We ran GGA-PBEsol on Al3Y as a non-crystalline solid (generated by melt quenching) (remark: a learned potential made the glass) and found that its typical distance from Y to the nearest Y is 3.55 Å, its typical distance from Y to the nearest Al is 2.96 Å and its typical distance from Al to the nearest Al is 2.64 Å. We ran GGA-PBEsol on randomly distributed Y vacancies in Al2Y [Fd-3m, #227] (5.9 defects per 100 lattice sites, i.e. 18% of the Y sublattice) and found that its typical distance from Y to the nearest Y is 3.40 Å, its typical distance from Y to the nearest Al is 3.14 Å and its typical distance from Al to the nearest Al is 2.72 Å.